HfZrAs$_2$Se$_2$ (Imm2); r2SCAN; interband imaginary permittivity ε″ at 3 eV: 12; interband imaginary permittivity ε″ at 5 eV: 10
Ba$_2$Au$_3$Sb (Fmmm); r2SCAN; interband imaginary permittivity ε″ at 3 eV: 7.3; interband imaginary permittivity ε″ at 5 eV: 7.2
YScB$_4$ (Immm); r2SCAN; interband imaginary permittivity ε″ at 0.5 eV: 2.8; interband imaginary permittivity ε″ at 0.75 eV: 1.8; interband imaginary permittivity ε″ at 1 eV: 1.7; interband imaginary permittivity ε″ at 1.25 eV: 1.8; interband imaginary permittivity ε″ at 1.5 eV: 4.6; interband imaginary permittivity ε″ at 2 eV: 7.3
Pd2Pt3Sn2 (C2/m); r2SCAN; interband imaginary permittivity ε″ at 0.5 eV: 52; interband imaginary permittivity ε″ at 0.75 eV: 33; interband imaginary permittivity ε″ at 1 eV: 27; interband imaginary permittivity ε″ at 1.25 eV: 24; interband imaginary permittivity ε″ at 1.5 eV: 22; interband imaginary permittivity ε″ at 2 eV: 19
Ba4ZnGa (P4/mmm); r²SCAN+rVV10; interband imaginary permittivity ε″ at 3 eV: 5.3; interband imaginary permittivity ε″ at 5 eV: 2.8
TiMn$_4$Al$_3$ (P4/mmm); r2SCAN; interband imaginary permittivity ε″ at 0.5 eV: 51; interband imaginary permittivity ε″ at 0.75 eV: 28; interband imaginary permittivity ε″ at 1 eV: 20; interband imaginary permittivity ε″ at 1.25 eV: 22; interband imaginary permittivity ε″ at 1.5 eV: 20; interband imaginary permittivity ε″ at 2 eV: 19
Ba$_2$Au$_2$In (Cmmm); r2SCAN; interband imaginary permittivity ε″ at 3 eV: 6.3; interband imaginary permittivity ε″ at 5 eV: 5.1
Pt4AuZn5 (P4/mmm); r2SCAN; interband imaginary permittivity ε″ at 3 eV: 10; interband imaginary permittivity ε″ at 5 eV: 6.4
Y$_6$Ga$_2$Al (Immm); r2SCAN; interband imaginary permittivity ε″ at 3 eV: 9.8; interband imaginary permittivity ε″ at 5 eV: 6.7
CuAu$_6$Zn$_2$ (P4$_2$/mnm); r2SCAN; interband imaginary permittivity ε″ at 0.5 eV: 85; interband imaginary permittivity ε″ at 0.75 eV: 37; interband imaginary permittivity ε″ at 1 eV: 17; interband imaginary permittivity ε″ at 1.25 eV: 11; interband imaginary permittivity ε″ at 1.5 eV: 7.6; interband imaginary permittivity ε″ at 2 eV: 3.8
Sr$_3$Ag$_4$Au$_2$ (C2/m); r2SCAN; interband imaginary permittivity ε″ at 0.5 eV: 52; interband imaginary permittivity ε″ at 0.75 eV: 16; interband imaginary permittivity ε″ at 1 eV: 7.9; interband imaginary permittivity ε″ at 1.25 eV: 10; interband imaginary permittivity ε″ at 1.5 eV: 16; interband imaginary permittivity ε″ at 2 eV: 12
ZrNb$_2$Sb (Cmcm); r2SCAN; interband imaginary permittivity ε″ at 3 eV: 18; interband imaginary permittivity ε″ at 5 eV: 12